Sc2Al3SiGe [Cm] | r2SCAN meta-GGA | isotropic aggregate V_S 4.394 km s⁻¹ | Debye temperature from elastic wave velocities 559.2 K
tetragonal SnPbTi2O6 [I4mm] | MACE-MPA-0 (machine-learned potential) | isotropic aggregate V_S 2.542 km s⁻¹ | Debye temperature from elastic wave velocities 345.1 K
orthorhombic SrCaRhAgN [Pmmm] | HSE06 hybrid DFT | isotropic aggregate V_S 2.587 km s⁻¹ | Debye temperature from elastic wave velocities 311.2 K
monoclinic Sc6HfZrO12 [Pm] | MACE-MPA-0 (machine-learned potential) | isotropic aggregate V_S 3.795 km s⁻¹ | Debye temperature from elastic wave velocities 564.0 K
monoclinic Ru3Pd3Al4Ga2 [C2/m] | PET-OMAD-S (machine-learned potential) | isotropic aggregate V_S 3.094 km s⁻¹ | Debye temperature from elastic wave velocities 431.0 K
tetragonal MnCo8 [I4/mmm] | DFT (PBEsol) | isotropic aggregate V_S 3.277 km s⁻¹ | Debye temperature from elastic wave velocities 494.8 K
cubic Ti4Au4Al3Tl [P-43m] | PET-OMat-S+D3(BJ) (machine-learned potential) | isotropic aggregate V_S 2.395 km s⁻¹ | Debye temperature from elastic wave velocities 299.2 K
rhombohedral Al5GaAsP5 [R3] | PET-MAD-S 1.6+D3(BJ) (machine-learned potential) | isotropic aggregate V_S 4.022 km s⁻¹ | Debye temperature from elastic wave velocities 485.4 K
orthorhombic ordered BaSn2.75Ge0.25 [Imm2] | MACE-MPA-0 (machine-learned potential) | isotropic aggregate V_S 1.667 km s⁻¹ | Debye temperature from elastic wave velocities 174.6 K
CaMg3Nb2N6 [P1] | SevenNet-0 (machine-learned potential) | isotropic aggregate V_S 3.614 km s⁻¹ | Debye temperature from elastic wave velocities 507.1 K
triclinic Zn3CdSn4As6Sb2 [P1] | PET-MAD-S 1.6+D3(BJ) (machine-learned potential) | isotropic aggregate V_S 2.218 km s⁻¹ | Debye temperature from elastic wave velocities 245.3 K
monoclinic Ti3Ni2Pt2Bi4 [C2] | SevenNet-0+D3(BJ) (machine-learned potential) | isotropic aggregate V_S 1.398 km s⁻¹ | Debye temperature from elastic wave velocities 171.5 K
tetragonal MoWRh6Al4 [I4/mmm] | PET-OMat-S (machine-learned potential) | isotropic aggregate V_S 3.525 km s⁻¹ | Debye temperature from elastic wave velocities 485.1 K
monoclinic Hf3Ni2Si2Ge2 [Cm] | PET-OMat-S (machine-learned potential) | isotropic aggregate V_S 2.312 km s⁻¹ | Debye temperature from elastic wave velocities 308.5 K
orthorhombic PdPt7Sn [Imm2] | SevenNet-l3i5 (machine-learned potential) | isotropic aggregate V_S 1.538 km s⁻¹ | Debye temperature from elastic wave velocities 205.1 K
Ge4Sn5SiC6 [Cm] | PET-MAD-S 1.6 (machine-learned potential) | isotropic aggregate V_S 3.321 km s⁻¹ | Debye temperature from elastic wave velocities 429.1 K
tetragonal Ir4Pt2Al3Co3 [I4/mmm] | PET-OMat-S (machine-learned potential) | isotropic aggregate V_S 2.552 km s⁻¹ | Debye temperature from elastic wave velocities 356.5 K
Sr6Hg4SnGe3 [C2] | PET-MAD-S 1.6 (machine-learned potential) | isotropic aggregate V_S 1.810 km s⁻¹ | Debye temperature from elastic wave velocities 192.0 K
monoclinic Na2Tl3Br5 [C2/m] | DFT (PBEsol) | isotropic aggregate V_S 1.219 km s⁻¹ | Debye temperature from elastic wave velocities 128.5 K
trigonal La10ZnAgPb6 [P-31m] | HSE06 hybrid DFT | isotropic aggregate V_S 1.749 km s⁻¹ | Debye temperature from elastic wave velocities 181.9 K
orthorhombic Ni3PdCu8Si4 [Immm] | PET-OMat-S (machine-learned potential) | isotropic aggregate V_S 1.999 km s⁻¹ | Debye temperature from elastic wave velocities 295.7 K
orthorhombic Cr4FeIr4 [Imm2] | DFT (PBEsol) | isotropic aggregate V_S 3.318 km s⁻¹ | Debye temperature from elastic wave velocities 474.8 K
LiFeHfTiO6 [R3] | DFT (PBEsol) | isotropic aggregate V_S 3.073 km s⁻¹ | Debye temperature from elastic wave velocities 466.6 K
orthorhombic Ba2SnPbRh2Ge4 [Amm2] | PET-OMat-S (machine-learned potential) | isotropic aggregate V_S 1.966 km s⁻¹ | Debye temperature from elastic wave velocities 226.7 K
Zr12Al5InN6 [P-62m] | PET-OMat-S (machine-learned potential) | isotropic aggregate V_S 3.662 km s⁻¹ | Debye temperature from elastic wave velocities 472.6 K
tetragonal V6ZnHgN [I4/mmm] | SevenNet-0 (machine-learned potential) | isotropic aggregate V_S 2.270 km s⁻¹ | Debye temperature from elastic wave velocities 321.4 K
monoclinic Pd7Sn4Pb4 [Pm] | PET-MAD-S 1.6 (machine-learned potential) | isotropic aggregate V_S 1.543 km s⁻¹ | Debye temperature from elastic wave velocities 186.6 K
La4CoSb2 [Cmmm] | HSE06 hybrid DFT | isotropic aggregate V_S 1.451 km s⁻¹ | Debye temperature from elastic wave velocities 157.3 K
tetragonal Co8Li3ZnGe4 [I4/mmm] | PET-OMat-S (machine-learned potential) | isotropic aggregate V_S 2.997 km s⁻¹ | Debye temperature from elastic wave velocities 437.8 K
orthorhombic Cu4Pd2AuSn [Amm2] | PET-MAD-S 1.6 (machine-learned potential) | isotropic aggregate V_S 1.835 km s⁻¹ | Debye temperature from elastic wave velocities 253.6 K
monoclinic Zn5CdS2SeTe3 [Cm] | PET-OMat-S (machine-learned potential) | isotropic aggregate V_S 2.133 km s⁻¹ | Debye temperature from elastic wave velocities 238.5 K
Sc3Ni3LiZn2Al3 [Imm2] | PET-OMat-S (machine-learned potential) | isotropic aggregate V_S 3.053 km s⁻¹ | Debye temperature from elastic wave velocities 413.2 K